Formula & Case & Method & Remark & Result \\
\hline
the reaction Ir(cyclo[CCH2CH2CHCHCH2CH2CH])(MeCp)* → Ir(MeCp)* + cyclo[CCH2CH2CHCHCH2CH2CH]* on Ir(111) precovered with 3.7 N per nm² & 1.61 nm² cell & harmonic transition-state theory on rev-vdW-DF2 & this method missed its lab check on clean surfaces' barriers; an adsorbate's ring lies on the surface, and has nearly left its metal; DFT didn't follow the whole path & log10 of the forward rate constant in s⁻¹ (200 °C) -5.8; log10 of the forward rate constant in s⁻¹ (300 °C) -2.4; log10 of the forward rate constant in s⁻¹ (400 °C) 0.0 \\
bond scission in HCOOH* to give HCO* and OH* on Ru(0001) with a pre-existing CH$_3$ adlayer of density 5.9 nm⁻² & A = 1.02 nm² & harmonic transition-state theory on rev-vdW-DF2 & this method missed its lab check on clean surfaces' barriers & log10 of the forward rate constant in s⁻¹ (200 °C) 9.4; log10 of the forward rate constant in s⁻¹ (300 °C) 9.9; log10 of the forward rate constant in s⁻¹ (400 °C) 10.3 \\
reaction Rh(cod)(Cp)* → Rh(cyclo[CCHCHCHCH])(cod)* + H* on Rh(111) precovered with 7.6 CO per nm² & 1.57 nm² cell, cod: 1,5-cyclooctadiene & harmonic transition-state theory on rev-vdW-DF2 & this method missed its lab check on clean surfaces' barriers; may be too fast, as any rise to the separated fragments isn't counted & log10 of the forward rate constant in s⁻¹ (200 °C) 4.9; log10 of the forward rate constant in s⁻¹ (300 °C) 6.4; log10 of the forward rate constant in s⁻¹ (400 °C) 7.5 \\
the reaction MoBr4* → MoBr3* + Br* on Mo(110) precovered with 10.7 NH per nm² & 1.12 nm² cell & harmonic transition-state theory on r²SCAN+rVV10//rev-vdW-DF2 & the same calculation in rev-vdW-DF2 missed its lab check on clean surfaces' barriers; an adsorbed state may be short-lived; may be too fast, as any rise to the separated fragments isn't counted & log10 of the forward rate constant in s⁻¹ (200 °C) 12.5; log10 of the forward rate constant in s⁻¹ (300 °C) 12.5; log10 of the forward rate constant in s⁻¹ (400 °C) 12.5 \\
the reaction N(CH3)2* → CH3NCH2* + H* on Ni/Si-terminated NiSi(010) (axes b < a < c) & - & harmonic transition-state theory on rev-vdW-DF2 & this method missed its lab check on barriers; the barrier may be too low, as DFT didn't follow the whole path & log10 of the forward rate constant in s⁻¹ (200 °C) 6.6; log10 of the forward rate constant in s⁻¹ (300 °C) 7.8; log10 of the forward rate constant in s⁻¹ (400 °C) 8.6; log10 of the backward rate constant in s⁻¹ (300 °C, per site at unit coverages) 3.1 \\